DFT results

When Na$_2$Cr$_2$SbS$_6$ [C2/m] is calculated with r2SCAN shifted to the HSE06 gap, the refractive index n for 589 nm light polarised normal to (001) is 2.59, the refractive index along the a axis at 589 nm is 3.40 and the refractive index at 589 nm for light polarized along b is 3.43. When the thorium nickel hydride ThNi$_2$H$_2$ [P6/mmm] is calculated with r²SCAN, the ρλ along the worst axis is 11.5 ×10⁻¹⁶ Ω m².